Simulation summary

| Formula | Symmetry | Functional | Bulk modulus K [GPa] |
|---|---|---|---|
| BaUO4 | Pbcm | r²SCAN | 100 |
| La4Si2Sb | I-42d | r²SCAN | 53 |
| Sr4AgAu3 | Pmm2 | r²SCAN | 39 |
| RbLa9Ir4O24 (rubidium lanthanum iridium oxide) | No. 87 | r²SCAN | 129 |
| intermetallic Ti2MoGa | No. 123 | r²SCAN | 151 |
| Ca4Bi2O (calcium bismuth oxide) | No. 11 | r2SCAN+rVV10 | 34 |
| β-VO(PO4) | Pnma | r²SCAN | 50 |
| SnLaOSe2 | No. 129 | r2SCAN+rVV10 | 49 |